First-principles data

tBuNH2 adsorbed on Si0.5Ge0.5(100)-(2×1), with one H on each dimer atom, coverage 0.82 per nm², intact by rev-vdW-DF2//r2SCAN+rVV10 (remark: not checked against measurements; one random arrangement of the alloy) -> energy of adsorption, negative when adsorption is favorable -0.33 eV
HNMe2 adsorbed on W(110), with half a layer of O in threefold hollows (2×1), molecularly adsorbed at 0.88 per nm² by vdW-DF2 (remark: not checked against measurements) -> energy of adsorption, negative when adsorption is favorable -1.01 eV
HCl on As-dimer-terminated GaAs(100)-(2×2) with an H coverage of one per dimer, molecularly adsorbed at 0.78 per nm² by ωB97M-V//r2SCAN+rVV10 (remark: not checked against measurements) -> energy of adsorption, negative when adsorption is favorable -0.32 eV
Zr(NMe2)4 adsorbed on bare rutile SnO2(110), coverage 0.78 per nm², intact by r2SCAN+rVV10 (remark: not checked against measurements; the gap nearly closes, so it's sensitive to the cell and method; depends on the slab's thickness) -> energy of adsorption, negative when adsorption is favorable -4.38 eV
NHNH on Pt(111) by rev-vdW-DF2 (remark: this method missed its lab check) -> Ead (negative = bound) -1.62 eV, formation energy with NH3(g) and H2(g) as reference states 1.63 eV
H2S adsorbate on the clean (111) surface of iridium, molecularly adsorbed at 0.98 per nm² by RPBE (remark: the same calculation in r2SCAN+rVV10 missed its lab check; at best metastable, as a reacted form is lower in r2SCAN+rVV10) -> energy of adsorption, negative when adsorption is favorable -0.51 eV
SiCl4 on Cl-functionalized α-cristobalite SiO2(101) (4.9 Cl per nm²), molecularly adsorbed at 0.61 per nm² by CCSD(T)-corrected RPA+rSE//r2SCAN+rVV10 (remark: not checked against measurements) -> energy of adsorption, negative when adsorption is favorable -0.33 eV
SiCl4* on TiSi2(131) (C54 phase, Si/Ti termination, cell with a < b < c) by optB88-vdW//rev-vdW-DF2 (remark: the same calculation in rev-vdW-DF2 missed its lab check) -> Ead (negative = bound) -0.89 eV, formation energy (gas-phase references: HCl, SiH4, H2) -4.15 eV
CF3COOH on freestanding 1L-MoS2, molecularly adsorbed at 0.72 per nm² by ωB97M-V//r2SCAN+rVV10 (remark: not checked against measurements) -> energy of adsorption, negative when adsorption is favorable -0.40 eV
CH3 adsorbed on Rh(111) precovered with 3.0 CH2CHCH2 per nm², 1.01 nm² cell by optB88-vdW//rev-vdW-DF2 (remark: the same calculation in rev-vdW-DF2 missed its lab check on clean surfaces) -> Ead (negative = bound) -1.95 eV, adsorption energy difference from the bare surface (positive if weaker) 0.04 eV
SF6 on Si(100)-(2×1) with each dimer atom capped by a single F, molecularly adsorbed at 0.85 per nm² by r2SCAN+rVV10 (remark: not checked against measurements; at best metastable, as a reacted form is lower in r2SCAN+rVV10) -> energy of adsorption, negative when adsorption is favorable -0.31 eV
SiF4(ads) on TaSi2(10-12) with Si termination by rev-vdW-DF2 (remark: this method missed its lab check) -> Ead (negative = bound) -0.22 eV, formation energy (gas-phase references: HF, SiH4, H2) -5.38 eV